Calculated properties

Task: estimate the r²SCAN with semicore states result for a Ga atom (bonded to 5 O at 1.89 to 2.04 Å) in InGaZnO4 with an amorphous structure (quenched structure 2, no defects) (remark: such values missed their lab check; a learned potential made the glass).
Answer: quadrupole coupling C_Q of ⁷¹Ga -10.6 MHz